Computed values

An ordered monolayer of the phosphonic acid C12H24F3O3P (R-PO(OH)2 → RPO3H* + H*, R = 12,12,12-trifluorododecyl, H* on a surface anion) on clean AlN(101̄0) surface (grafting density 2.59 molecules/nm², 2 per simulation cell) was studied in rev-vdW-DF2 (remark: this kind of calculation missed its lab check; protons moved, so the layer isn't quite the equation's product), where its monolayer thickness (from the uncoated surface's top atom to the molecules', not counting H) equals 11.3 Å.
A Br atom (bonded to Si, and to Ru of the surface; one of 3 alike) of intact adsorbed SiBr4 on bare Ru(0001) (coverage 0.99 per nm²) was studied in PBEsol ΔSCF on r²SCAN+rVV10 geometries (remark: its lab check passed, but had no case like this; at best metastable, as a reacted form is lower), where its core-level Br 3d5/2 binding energy (from the Fermi level, calibrated to one measured line) equals 70.09 eV.
wz-Al₀.₇₅Sc₀.₂₅N with Zr and compensating vacancies on 6.25% and 2.08% of the cation lattice sites, respectively ((0001) epitaxial film, biaxial strain of 0%, alloy modelled by one Al₃₂Sc₁₂Zr₃N₄₈ SQS, spatially uniform P reversal passing through hexagonal BN-like layers) was studied in r²SCAN+rVV10 (remark: this method missed its lab check; real films switch at far lower fields), where its intrinsic coercive field from the path's steepest slope (forward) equals 20.6 MV/cm and its intrinsic coercive field from the path's steepest slope (backward) equals 20.0 MV/cm.
the reaction Ir(acac)(CO)2* + O* → Ir(acac)(CO)* + CO2* on Ir(211) precovered with 7.7 O per nm² (1.82 nm² cell, acac: acetylacetonate) was studied in RPBE//rev-vdW-DF2 (remark: an adsorbed state may be short-lived; it may split as it lands; the path may rise further; only an estimate, as no saddle converged), where its activation barrier from the separately adsorbed reactants equals 0.96 eV.
Within DFT (r2SCAN), C on Si's site next to vanadium (V, which isn't a vacancy) on Si's site in 4H-SiC (space group P63mc) (4H polytype, charge -1, C1 symmetry, local vibrational mode: the 3rd highest of 5 found about its light atoms, mostly of atoms other than the defect's C, in a phonon gap) (remark: the defect has a further local mode, which wasn't calculated) is found to have a share of the mode's kinetic energy (on a C 1.67 Å from the defect's C) of 0.06 and a share of the mode's kinetic energy (on a nearby C, the 3rd highest in share of 3 such) of 0.05.
Within RPBE on r²SCAN geometries, vacancy-mediated migration of Au in tantalum mononitride (space group P6̄2m) (replacing tantalum, with a tantalum-site vacancy as its partner) (remark: not checked against measurements; activation energies built on it missed their lab check) is found to have a migration barrier (along [001]) of 3.80 eV, a upper bound on the migration barrier (in all three dimensions) of 5.58 eV and a top of the highest hop in which the guest moves (above the lowest guest-vacancy pair) of 3.80 eV.
A C atom (bonded to 1 C at 1.66 Å and 3 Si at 1.91 to 1.94 Å; bonded to the added C; 6.4 Å into the 4H-SiC from the interface at the Si face (0001) of 4H-SiC) at C on Si's site (charge 0; 5.8 Å into the 4H-SiC from the interface at the Si face (0001) of 4H-SiC) in a stack of 4H-SiC slab with SiO₂-covered polar surfaces was studied in PBEsol ΔSCF on HSE06 geometries (remark: atoms' shifts narrowly missed their lab check; one small model of the interface), where its core-level C 1s binding-energy shift (relative to the mean line inside the 4H-SiC without the defect) equals 0.59 eV, its initial-state part of the C 1s shift (relative to the mean line inside the 4H-SiC without the defect) equals 0.70 eV and its final-state (screening) part of the C 1s shift (relative to the mean line inside the 4H-SiC without the defect) equals -0.11 eV.
Within r²SCAN on HSE06 geometries, N on O's site next to a vacancy of Al in theta-Al2O3 (space group C2/m) (charge +3, spin 1/2, on the Al site with 4 O at a mean 1.77 Å and the O site with 3 Al at a mean 1.83 Å, about Cs symmetry, nucleus: O with 1 N at 1.34 Å and 3 Al at 2.15 to 2.17 Å, 1.34 Å from the atom with the most spin) (remark: in a test radical the isotropic part was over 25% off the all-electron value) is found to have an isotropic ¹⁷O hyperfine coupling a of -39.4 MHz and an axial ¹⁷O hyperfine coupling b (A∥ = a + 2b) of -26.8 MHz.
Within optB86b-vdW on r²SCAN geometries, the Rh_Ta defect in tantalum metal (space group Im3̄m) (remark: not checked against measurements) is found to have a solution energy (against bulk Rh) of -1.27 eV.
Within r²SCAN+rVV10, the reaction 1/2 I2(g) → I(surface) on TiN (100) surface, bare before adsorption, with 1.4 × 10¹⁴ I atoms/cm² adsorbed (0.71 nm² surface cell) (remark: not checked against measurements) is found to have a mean reaction energy (from zero up to this coverage) of -2.12 eV.
Vacancy-mediated migration of Sb in TiTaN₂ (space group I4₁/amd) (atomically ordered alloy, impurity substituting for nitrogen and paired with a vacant nitrogen site) was studied in PBEsol on r²SCAN geometries (remark: not checked against measurements; activation energies built on it missed their lab check), where its migration barrier (in all three dimensions) equals 2.78 eV and its top of the highest hop in which the guest moves (above the lowest guest-vacancy pair) equals 1.74 eV.
Within ωB97M-V/SMD//B3LYP-D4, the second saddle point for aqueous scission of the Si-N bond in Si(NH₂)(OH)₂-N(SiH₃)₂ by OH⁻ in the presence of N(CH₃)₄⁺ (silicon nitride cluster model) (3 further explicit waters, etchant at 1 mol/L, its parts already together, associative path; at this point: H transfer) is found to have a Si-N Wiberg bond order (bond to the leaving group) of 0.65, an intrinsic atomic orbital charge on the central Si of 1.79 e and an intrinsic atomic orbital charge on the leaving N of -1.33 e.